DFT results

CHCO adsorbed on Ru(0001)
functional: RPBE//rev-vdW-DF2
remark: the same calculation in rev-vdW-DF2 missed its lab check
formation energy (against CH4(g), H2O(g) and H2(g)): 3.04 eV

atomic B on B-precovered Mo(321) (23.4 B/nm²), surface cell area 1.11 nm²
functional: r2SCAN+rVV10//rev-vdW-DF2
remark: the same calculation in rev-vdW-DF2 missed its lab check on clean surfaces; the layer has a lower arrangement that the search missed
formation energy (against BH3(g) and H2(g)): -0.88 eV
change in adsorption energy from the clean surface (positive if weaker): 0.55 eV

V_O near the a-HfO2/a-Al2O3 interface, depth 4.1 Å from interface 2 into amorphous HfO2, site bonded to 3 Hf, EF at VBM(a-HfO2), relative to gas-phase O2 molecules
functional: r2SCAN meta-GGA
remark: one site in one model; a lower structure may be missing; not checked against measurements
formation energy (charge +2): -1.48 eV

amorphous In2O3 with one O atom replaced by N, former O site (4 × In, originally 2.06, 2.13, 2.21, 2.44 Å), EF at CB edge, vs. 1/2 N2 and 1/2 O2
functional: r2SCAN meta-GGA
remark: a learned potential made the glass; not checked against measurements, and a related check on crystals missed; one site in one model; in a larger cell the conduction band may take its electrons
formation energy (charge +1): 5.05 eV

C vacancy near the interface of SiO2 on 4H-SiC(11-20), 3.8 Å into the 4H-SiC from interface 2, at a site bonded to 4 Si, Fermi level at the VBM of 4H-SiC, against graphite
functional: HISS
remark: one site in one model; includes a wider rearrangement of the stack; not checked against measurements
formation energy (charge 0): 4.40 eV
formation energy (charge -1): 7.86 eV

H adatom on Ir(111) precovered with 5.6 CO per nm², surface cell area 1.61 nm²
functional: r2SCAN+rVV10//rev-vdW-DF2
remark: the same calculation in rev-vdW-DF2 missed its lab check on clean surfaces
formation energy (against H2(g)): -0.55 eV

Mo(NH3)F2 adsorbed on the Mo/N-terminated (001) surface of β-Mo2N
functional: RPBE//rev-vdW-DF2
remark: the same calculation in rev-vdW-DF2 missed its lab check
formation energy (against Mo(s), HF(g), NH3(g) and H2(g)): -2.01 eV

F at an interstitial site in amorphous InGaZnO4 formed by cooling at 3 K/ps, at a site where it rests at charge -1 as a fluoride ion, with F bonded to Zn at 2.05 Å, Zn at 2.20 Å, In at 2.31 Å, In at 2.51 Å, Fermi level at the conduction band minimum, against ½F2
functional: HSE06 (relaxed in HSE06)
remark: a learned potential made the glass; not checked against measurements; one site in one model; includes a lasting rearrangement of the glass
formation energy (charge -1): -2.97 eV

water interstitial (H2O or 2 OH) in amorphous In-Ga-Zn oxide of atomic ratio In:Ga:Zn = 1:1:4, at a site beside a void where it rests at charge 0 as two hydroxyls, with O bonded to Zn at 2.11 Å, In at 2.26 Å, and O bonded to Zn at 1.97 Å, Zn at 2.08 Å, Zn at 2.18 Å, Fermi level at the conduction band minimum, against water vapour
functional: HSE06 (relaxed in HSE06)
remark: a learned potential made the glass; not checked against measurements, and a related check on crystals missed; without dispersion; one site in one model; includes a lasting rearrangement of the glass
formation energy (charge 0): -0.87 eV

adsorbed Mo(OH)Cl4 on Si-terminated tetragonal MoSi2(112)
functional: optB88-vdW//rev-vdW-DF2
remark: the same calculation in rev-vdW-DF2 missed its lab check
formation energy (against Mo(s), HCl(g), H2O(g) and H2(g)): -4.57 eV

star-C4 adsorbed on Si-terminated C54-TiSi2(111), star-C4: three bare carbon atoms around a fourth
functional: optB88-vdW//rev-vdW-DF2
remark: the same calculation in rev-vdW-DF2 missed its lab check
formation energy (against CH4(g) and H2(g)): 6.65 eV

HCO adsorbate on Al3Ta(110), Al-terminated
functional: optB88-vdW//rev-vdW-DF2
remark: the same calculation in rev-vdW-DF2 missed its lab check
formation energy (against CH4(g), H2O(g) and H2(g)): 1.40 eV

Si vacancy near the interface of HfO2/SiO2 on Si0.75Ge0.25(001) strained to Si, 1.7 Å into the Si0.75Ge0.25 from interface 1, the upper (001) face of Si0.75Ge0.25 against SiO2, at a site bonded to 1 Ge + 3 Si, Fermi level at the VBM of Si0.75Ge0.25, against Si
functional: HSE06 hybrid DFT
remark: one site in one model; a nearby site is lower; a lower state of another sort isn't counted; includes a wider rearrangement of the stack; not converged with the cell's size; an unsure charge correction; not checked against measurements
formation energy (charge -4): 3.65 eV

amorphous indium gallium zinc oxide (In:Ga:Zn = 5:1:6 in atomic ratio) with interstitial oxygen, at a site where it rests at charge 0 as a peroxide ion, with O bonded to Ga at 1.88 Å, In at 2.37 Å, and O bonded to Zn at 2.01 Å, Zn at 2.12 Å, In at 2.36 Å, Fermi level at the conduction band minimum, against ½O2
functional: HSE06 hybrid DFT
remark: a learned potential made the glass; not checked against measurements, and a related check on crystals missed; one site in one model; includes a lasting rearrangement of the glass
formation energy (charge -2): -0.44 eV

Ti(CH3CH(CH3)O)2(NH3) adsorbed on N/Ti-terminated TiN(100)
functional: r2SCAN+rVV10//rev-vdW-DF2
remark: the same calculation in rev-vdW-DF2 missed its lab check
formation energy (against Ti(s), CH4(g), H2O(g), NH3(g) and H2(g)): 0.00 eV

CHCCH adsorbed on Rh(111)
functional: r2SCAN+rVV10//rev-vdW-DF2
remark: the same calculation in rev-vdW-DF2 missed its lab check; the slab's lower magnetic state isn't used
formation energy (against CH4(g) and H2(g)): 3.31 eV